Crystal & Symmetry & Method & Result \\
\hline
1T-hafnium ditelluride & P$\bar{3}$m1, trigonal & r2SCAN+D4 & cell volume per atom 31.5 Å³ per atom \\
MgFeMoO4 & Imma & r2SCAN+U & calculated density 5.06 g/cm³; decomposition energy ΔE$_d$ (compound minus competing phases) -3 meV/atom \\
ZrCo$_2$B$_2$ & I4/mmm, tetragonal & r²SCAN & cell volume per atom 10.2 Å³ per atom \\
Sr$_2$Hf$_2$Ta$_2$O$_{11}$ & P$\bar{1}$, triclinic & r2SCAN, on the structure from HSE06, of the electrons alone, at long wavelengths & r2SCAN refractive index 2.111; Δn (r2SCAN) 0.048 \\